Crystal, Space group, Method, Remark, Formation enthalpy [eV per atom], measured
Ru2Mn, P-3m1, PBEsol, not the ground state, 0.28, -
Ca5Cd, #12, r2SCAN+SOC, -, -0.10, -
niobium(II) oxide, #129, r2SCAN, -, -1.94, "NbO (Pm-3m): formation enthalpy -98.4 kcal/mol, or -2.13 eV/atom (298 K, solid-electrolyte emf)"
Hf3PbO, #63, SevenNet-0 (machine-learned potential), -, -0.99, -
Ti6Cr5Al, #71, SevenNet-0 (machine-learned potential), -, -0.18, -
FeCo4Pt, #216, MACE-MPA-0 (machine-learned potential), -, 0.01, -
AlGa2, #139, r2SCAN, -, 0.11, -
CoAu2Sn2, #156, OFR2, doubtful: it relaxed to a cell whose proportions differ from the given one's by over 8%, 0.03, -